Simulation summary

According to r2SCAN+rVV10, a neutral Ga atom on In's site in clean (110) surface of InP (surface supercell of 1.47 nm²) has a mean length of the Ga atom's bonds to the host (in the top atomic layer) of 2.34 Å, a mean length of the Ga atom's bonds to the host (in the second atomic layer) of 2.40 Å, a mean length of the Ga atom's bonds to the host (in the third atomic layer) of 2.40 Å, a mean length of the Ga atom's bonds to the host (in the fourth atomic layer) of 2.40 Å and a mean length of the Ga atom's bonds to the host (in the sixth atomic layer) of 2.40 Å.